Computed values

DFT (r2SCAN) gives PdNiGe in P4/nmm (uniaxial strain ∥ [001]: -0.5%) a volume of 13.5 Å³ per atom. DFT (PBEsol) gives Sr2BeN2 in I4/mmm (remark: without LO-TO splitting) a top optical phonon of 1190 cm⁻¹. Stillinger-Weber (force field) predicts that HgZnSe2 in P63mc (remark: without LO-TO splitting) has a top optical phonon of 317 cm⁻¹. PBEsol+D3 predicts that CdPbF6 in R-3 (keeping the MgPbF6 lattice) has a lowest optical phonon at the zone centre (negative if imaginary) of 44.48 cm⁻¹.